Task: estimate the r2SCAN ΔSCF on r2SCAN+rVV10 geometries result for a Ti atom (bonded to 4 F, and to 2 O of the surface) of intact adsorbed TiF4 on low-cristobalite SiO₂ (101) facet terminated by single silanols at 4.9/nm² (coverage 0.61 per nm²) (remark: not checked against measurements; less sure for a transition metal in a compound).
Answer: initial-state part of the Ti 2p3/2 shift (relative to Ti bonded to 4 F in gaseous TiF4) -0.08 eV

Q: What does r2SCAN ΔSCF on r2SCAN+rVV10 geometries give for a surface Ti atom (bonded to 5 N, and to O of the adsorbate; 0.5 Å above the adsorbate-free surface's top heavy atom) beside the adsorbed product of the step RuO4 → RuO3* + O* on clean TiN(100) slab (coverage 0.86 per nm²) (remark: its lab check passed, but had no case like this; may be in another magnetic state; the product may have lower forms)?
A: The initial-state part of the Ti 2p3/2 shift (relative to the substrate's own line) is -0.73 eV.